crystal, space group, case, functional, remark, principal ¹⁷⁷Hf hyperfine value (smallest in size) [MHz], principal ¹⁷⁷Hf hyperfine value (middle in size) [MHz], principal ¹⁷⁷Hf hyperfine value (largest in size) [MHz]
monoclinic hafnium(IV) oxide, P2₁/c, "Hf-site Zr paired with an O monovacancy (ZrHf–VO), charge -1, spin 1/2, on the O site with 4 Hf at a mean 2.20 Å, about C1 symmetry, nucleus: Hf with 6 O at 2.02 to 2.28 Å, 3.28 Å from the atom with the most spin", HSE06 hybrid DFT, "hardly checked against measurements for such a metal; the orbital term is left out, and may be large; the isotropic part lacks core polarization", -0.04, -4.88, -10.3